First-principles data

- CoRuSi$_2$ (space group #123): DFT-PBEsol volume 11.5 Å^3/atom
- HfMoCN (space group #156): rSCAN volume 11.1 Å^3/atom